r²SCAN run on RbLiF2 in C2/c finished: valence-band hole effective mass at an angle of 17° to c = 15 mₑ, hole effective mass at 17° from the normal to the bc plane = 24 mₑ
r²SCAN+rVV10 run on C20H15Br2NO in P-1 finished: hole mass 14° off [110] = 14 mₑ, hole mass 17° off [1−10] = 15 mₑ
r²SCAN+U run on Ba3CoTa2O9 in P-3m1 finished: m* of holes parallel to the (001) plane = 4.6 mₑ, hole mass parallel to the c-axis = 27 mₑ
r²SCAN+rVV10 run on triclinic C20H26CuN4O8 in P-1 finished: m*_h,a = 1.3 mₑ
r²SCAN+rVV10 run on monoclinic SrSn2Cl6·5H2O in C2/c finished: effective mass of holes in the [10−1] direction = 3.2 mₑ, hole effective mass along the b axis = 11 mₑ, effective hole mass along a direction tilted 23° from the normal to the a–b plane = 17 mₑ
r²SCAN+rVV10 run on orthorhombic ZrSnF6 in Cmme finished: hole effective mass along the b axis = 1.1 mₑ, hole mass parallel to the c-axis = 1.4 mₑ, m*_h,a = 9.0 mₑ
r²SCAN run on rhombohedral NaSn4(PO4)3 in R3c finished: m* of holes parallel to the (001) plane = 5.8 mₑ, hole mass parallel to the c-axis = 7.9 mₑ
r²SCAN+rVV10 run on C9H18N4O5 in P21 finished: m*_h,a = 0.96 mₑ
r²SCAN+rVV10 run on monoclinic C10H8ClN3O4 in P21 finished: effective hole mass along a direction tilted 7° from the normal to the a–b plane = 7.3 mₑ, hole eff. mass (7° from a) = 16 mₑ, hole effective mass along the b axis = 24 mₑ
r²SCAN run on monoclinic Li2ZnSiSe4 in Pc finished: hole effective mass along the b axis = 0.74 mₑ, effective hole mass along a direction tilted 13° from the normal to the a–b plane = 1.4 mₑ, hole eff. mass (13° from a) = 2.3 mₑ
r²SCAN+rVV10 run on ZrI2 in Pmn21 finished: hole effective mass along the b axis = 0.76 mₑ, hole mass parallel to the c-axis = 0.84 mₑ, m*_h,a = 1.1 mₑ
r²SCAN run on rhombohedral SnTa3(PO4)6 in R3 finished: m* of holes parallel to the (001) plane = 12 mₑ, hole mass parallel to the c-axis = 6.2 mₑ
r²SCAN run on monoclinic Ba3PaPu2O9 in C2/m finished: hole effective mass along the b axis = 47 mₑ, hole mass 20° off [101] = 47 mₑ
r²SCAN+rVV10 run on triclinic C16H24Br4N2Zn in P1 finished: hole eff. mass (2° from a) = 3.8 mₑ, effective hole mass along a direction tilted 17° from the normal to the a–b plane = 39 mₑ
r²SCAN run on monoclinic SrDyF5 in C2/c finished: hole eff. mass (21° from a) = 2.4 mₑ, hole mass 14° off [101] = 5.7 mₑ, hole effective mass along the b axis = 10 mₑ
r²SCAN run on Be4H7F in Pmn21 finished: hole mass parallel to the c-axis = 1.5 mₑ, hole effective mass along the b axis = 2.5 mₑ, m*_h,a = 8.4 mₑ